When the Cl(O)–Nb(Zr) center in monoclinic O2Zr [P21/c] (charge 0, spin 1, on the O site with 3 Zr at a mean 2.09 Å, about C1 symmetry, nucleus: Nb with 6 O at 2.11 to 2.24 Å and 1 Cl at 2.36 Å, part of the defect and with the most spin) is calculated with PBEsol on HSE06 geometries (remark: transition-metal guests' couplings missed their lab check; much of the isotropic part may be the PAW potential's error; the PAW potential put a test molecule's isotropic part far off; the orbital term is left out, and may be large), the isotropic ⁹³Nb hyperfine coupling a is -123 MHz.

We ran r2SCAN with half a core hole on the mean spectrum of 8 random O atoms in non-crystalline In-Zn oxide of metal composition In:Zn = 1:5 (defect-free quenched configuration #6, spectral broadening 1 eV, measured ZnO peak used as the energy calibration standard) (remark: not checked against measurements; a learned potential made the glass) and found that its peak cross-section of the O K-edge absorption (1st of 2 peaks) is 0.91 Mb and its peak cross-section of the O K-edge absorption (2nd of 2 peaks) is 0.83 Mb.

We ran DFT (r2SCAN) on the F(O)–Vac(O) center in cubic O3Sc2 (charge -1, atom: F with 4 Sc at 2.14 to 2.55 Å and 4 O at 2.67 to 2.76 Å, part of the defect) (remark: leaves out electrons in basins with no nucleus) and found that its Bader charge of F (ground state) is -0.84 e.

When the Al(Si)–Al(Si) center in β-CSi (3C polytype, charge -1, spin 1/2, about C2v symmetry, nucleus: Si with 4 C at 1.85 to 1.89 Å, 3.57 Å from the atom with the most spin, mean of 4 alike) is calculated with hybrid DFT (HSE06), the net spin on the atom (in its Voronoi cell) is -0.002 electrons, the net s spin on the atom (in its PAW sphere) is -0.001 electrons, the net p spin on the atom (in its PAW sphere) is -0.002 electrons and the net d spin on the atom (in its PAW sphere) is 0.002 electrons.

When α-PbO2-type TiO2 with 2 W for Ti and 1 Ti vacancy in 16 formula units (stress-free C2 structure, lowest-energy arrangement identified) is calculated with r2SCAN+rVV10 (remark: not checked against measurements; the α-PbO2-type cell's phonons weren't tested), the shortest lattice constant is 4.538 Å, the middle lattice constant is 4.927 Å, the longest lattice constant is 5.518 Å, the volume per formula unit is 30.84 Å³ and the largest displacement from an ideal site is 0.29 Å.

When a top Li atom (originally bonded to 5 F) carrying 1 CH3COO (the surface has 1 F fewer) on LiF(100) surface (1.18 nm² slab cell) is calculated with r2SCAN+rVV10, the Bader charge of the Li atom is 0.91 e, the total Bader charge of the ligands is -0.91 e, the outward displacement of the Li atom is -0.01 Å, the length of the Li atom's shortest bond to the surface is 1.92 Å and the number of the Li atom's remaining bonds to the surface is 4.

When gaseous Ta(OMe) (name: methoxotantalum) is calculated with binary-encounter-Bethe (BEB) theory on G0W0 levels//ωB97X-D3(BJ) (remark: not checked against measurements), the total electron-impact ionization cross section at 8 eV is 1.06 Å², the total electron-impact ionization cross section at 10 eV is 2.64 Å², the total electron-impact ionization cross section at 12 eV is 3.91 Å², the total electron-impact ionization cross section at 15 eV is 5.65 Å², the total electron-impact ionization cross section at 20 eV is 7.95 Å² and the total electron-impact ionization cross section at 30 eV is 10.6 Å².

When the ligand transfer F* + Al(C2H5)3 → C2H5* + AlF(C2H5)2, which hands C2H5 to a top Sc atom (originally bonded to 5 F) on ScF3(100) at its fivefold site (1.62 nm² cell) is calculated with rev-vdW-DF2//r2SCAN+rVV10 (remark: r2SCAN+rVV10 missed its lab check on barriers; no saddle was found; the product has a lower form), the activation barrier (from the adsorbed state) is 2.89 eV.

We ran transition-state theory on HSE06-D3(BJ)//r2SCAN+rVV10 with a CCSD(T) cluster correction on the reaction O-Al(iBu)2* + H2O → O-Al(iBu)(OH)* + isobutane (co-reactant's ligand exchange; following O-H* + Al(iBu)3 → O-Al(iBu)2* + isobutane; the grafted Al is bonded to one O and one OH of the surface) on α-cristobalite SiO2(101) with 4.9 single silanols per nm² (1.63 nm² cell) (remark: r2SCAN+rVV10 missed its lab check on barriers) and found that its log10 of the rate constant of crossing the barrier in s⁻¹ (from the adsorbed state, 400 °C) is 6.6.

We ran DFT (r2SCAN) on rock salt AlN with B on 8.33% of the cation sites and Gd on 8.33% of the cation sites (stress-free, one quasi-random Al40B4Gd4N48 cell) (remark: the same calculation in r2SCAN+rVV10 missed its lab check) and found that its energy relative to the wurtzite phase is 398.9 meV per formula unit.

When interstitial Fe in amorphous Si3N4 (q = 0, average of the lowest-energy sites of the cells) is calculated with r2SCAN+rVV10 on r2SCAN geometries (remark: not checked against measurements; a learned potential made the glass; the guest binds to a flaw of the glass in some cells; charge or spin leaves the guest in some cells; an electronic state is unsure), the solution energy (against bulk Fe) is 1.30 eV and the solution energy (against a free Fe atom) is -3.58 eV.

We ran DFT (PBEsol) on the O(Se)–Ta(W) center in 2H-Se2W (2H polytype, at the measured lattice, charge -1, Cs symmetry, local vibrational mode: the highest of 4) and found that its harmonic wavenumber is 509 cm-1.

When the reaction ZrCl4* → Zr vacancy + ZrCl4(g) at a top Zr atom (originally bonded to 6 F; already out on the surface, 6.4 Å from its lattice site) on fluorinated monoclinic ZrO2(-111), with 18.0 F per nm² (in a rebuilt form of the surface, 1.33 nm² cell) is calculated with ωB97M-V//r2SCAN+rVV10 (remark: not checked against measurements; a state may be metastable; the surface has many rebuilt forms, and lower ones may exist; the surface is metastable, as it has a lower form), the desorption energy of the etch product is 2.18 eV.

When Cr(C2H3O2)2(H2O)4⁺ (aq) (octahedral, quartet, ligand bound by 2 carboxyl O; ligand, in any protonation state: acetate) is calculated with ωB97M-V/SMD//B3LYP-D4 with 12 explicit outer waters, the total intrinsic atomic orbital charge on the outer waters is 0.34 e.

We ran hybrid DFT (HSE06) on the Be(Ga)–Vac(As) center in zinc-blende AsGa [F-43m] (M_tot = 1 μ_B at q = -1, M_tot = 0 μ_B at q = -2) (remark: one charge is never the lowest (negative U); the pair isn't bound at some charges; one vibration describes it poorly; such barriers missed their lab check, and real ones can be far lower) and found that its classical capture barrier from the configuration-coordinate curves (electron capture at charge -1) is 0.05 eV, its Marcus capture barrier (electron capture at charge -1) is 0.02 eV and its Marcus capture barrier (hole capture at charge -2) is 0.24 eV.

We ran LAK on r2SCAN geometries on an O atom (of a hydroxyl; neighbours Zn at 2.00 Å (which has 4 O), In at 2.14 Å (5 O), In at 2.15 Å (5 O); H at 0.980 Å; 0.98 Å from the defect) at an O vacancy with two H 3.6 and 3.9 Å away (charge +2; as one H on metal and a hydroxyl; the missing O was bonded to 1 In and 3 Zn; the metals nearest to the vacant site are Zn at 1.7 Å, Zn at 2.2 Å, Zn at 2.2 Å, In at 2.5 Å and Zn at 3.0 Å) in amorphous phase of In-Ga-Zn-O with 2:1:3 cation stoichiometry (remark: such values missed their lab check; a learned potential made the glass) and found that its quadrupole coupling C_Q of ¹⁷O is -5.89 MHz and its field-gradient asymmetry η is 0.11.

When interstitial Li in amorphous TaC (initial guess: largest voids, structure relaxed, mean across sites) is calculated with DFT (r2SCAN) (remark: this method missed its lab check; a learned potential made the glass; the glass settled further at some sites; an estimate, as the glass settled further at some sites; single hops understate the barrier to diffusion), the solution energy at the easiest hop's saddle (against bulk Li) is 0.68 eV.

When an unsupported (10-11) film of hexagonal (P-3m1) La2O3, 6 cation layers thick (Miller indices referred to a 3.9 × 3.9 × 6.1 Å cell, 2×1 surface cell, 5 H2O adsorbed per 55 Å² cell on each surface) is calculated with r2SCAN+rVV10 (remark: not checked against measurements), the change from the bulk in the spacing between cation layers 1 and 2 (counted from the surface, mean of both faces) is 5.5 %, the change from the bulk in the spacing between cation layers 2 and 3 (counted from the surface, mean of both faces) is -1.2 % and the change from the bulk in the spacing between cation layers 3 and 4 (counted from the surface, mean of both faces) is 1.1 %.

We ran DD-PBE0 on HSE06 geometries on the Ca(Ga)–Sn(Ga) center in wurtzite GaN (charge +1, spin 1/2, about C1 symmetry, nucleus: Ga with 4 N at 1.93 to 1.95 Å, 4.65 Å from the atom with the most spin) (remark: the isotropic part lacks core polarization) and found that its isotropic ⁶⁹Ga hyperfine coupling a is -10.9 MHz and its axial ⁶⁹Ga hyperfine coupling b (A∥ = a + 2b) is 3.44 MHz.

We ran harmonic transition-state theory on rev-vdW-DF2 on the reaction AlH3(N(CH3)3)* → AlH2(N(CH3)3)* + H* on Al-terminated γ-TiAl(110) precovered with 3.7 N(CH3)2 per nm² (slab cell with a surface area of 1.37 nm²) (remark: this method missed its lab check on clean surfaces' barriers; the layer rearranges into a higher form than its reference, and a lower one may exist; an adsorbed state may be short-lived; may be too fast, as any rise to the separated fragments isn't counted) and found that its log10 of the forward rate constant in s⁻¹ (200 °C) is 12.9, its log10 of the forward rate constant in s⁻¹ (300 °C) is 12.9 and its log10 of the forward rate constant in s⁻¹ (400 °C) is 13.0.

When an In atom (neighbours O at 2.13, 2.18, 2.19, 2.20 and 2.60 Å; nearest metal Zn at 3.06 Å; 2.04 Å from the defect) with the most spin in its sphere at an O vacancy with one H 2.4 Å away (charge 0; as H on metal; the missing O was bonded to 2 In, 1 Ga and 1 Zn; the metals nearest to the vacant site are In at 2.0 Å, In at 2.0 Å, In at 2.6 Å, In at 3.3 Å and Ga at 3.5 Å) in amorphous In-Ga-Zn oxide (In:Ga:Zn = 5:1:3) is calculated with DFT (r2SCAN) (remark: not checked against measurements; a learned potential made the glass; the structure isn't a minimum in HSE06; it may ionize in a larger cell; this method's Ga and In couplings were 30 to 70% too small in two measured radicals; the isotropic part lacks core polarization; this form is never the stable one in HSE06), the isotropic ¹¹⁵In hyperfine coupling is 2819 MHz, the principal ¹¹⁵In hyperfine value (smallest in size) is 2772 MHz, the principal ¹¹⁵In hyperfine value (middle in size) is 2773 MHz and the principal ¹¹⁵In hyperfine value (largest in size) is 2913 MHz.

When the reaction Rh(MeCp)(chd)* → Rh(cyclo[CH2CHCHCHCHCH])(MeCp)* + H* on Rh(211) precovered with 1.7 (MeCp) per nm² (1.78 nm² cell, chd: 1,3-cyclohexadiene) is calculated with optB88-vdW//rev-vdW-DF2 (remark: the same calculation in rev-vdW-DF2 missed its lab check on clean surfaces' barriers; the layer has a lower arrangement that the search missed; the barrier may be too high, as the path starts above the reactants' lowest state; the saddle has no imaginary mode on a rigid slab; DFT didn't follow the whole path; the clean surface's value is doubtful), the energy of the transition state less that on the clean surface, both relative to the gas is 1.51 eV.

When an In atom (bonded to 5 O; 3.95 Å from the defect) at interstitial H (charge -1; as H on metal; nearest metals Zn at 1.7 Å, In at 1.9 Å, Zn at 2.2 Å, In at 2.5 Å and Zn at 2.9 Å) in amorphous In-Zn oxide (In:Zn = 1:3) is calculated with DFT (r2SCAN) (remark: not checked against measurements; a learned potential made the glass; usually not the lowest form at this charge; without the cell's charged background, about 0.2 eV higher per unit of positive charge; with the core hole its sign may differ), the initial-state In 1s binding-energy shift (relative to its element's mean in the defect-free film) is -0.07 eV and the initial-state In 1s binding-energy shift (relative to the same atom without the defect) is -0.05 eV.

We ran hybrid DFT (HSE06) on an undercoordinated Si site (three C neighbors, one dangling bond) to which O has been added near the boundary between SiO2 and the polar planes of 4H-SiC (model 3) (depth 0.7 Å in the 4H-SiC, SiO2 on Si-face (0001), interface 1) (remark: one site in one model; this method missed its lab check) and found that its isotropic O-17 hyperfine coupling of the atom with the most spin (charge state 0) is -34.7 MHz.